Computed values

GePN3 in Cc; HSE06 hybrid DFT; formation enthalpy: -0.21 eV/atom
cubic Sc6Mg2C in Fm-3m; r2SCAN meta-GGA; formation enthalpy: -0.23 eV/atom
monoclinic K3NpO4(O2) in P2_1/c; r2SCAN meta-GGA; formation enthalpy: -2.07 eV/atom
tetragonal Hf4C3N in I4/mmm; r2SCAN meta-GGA; formation enthalpy: -1.35 eV/atom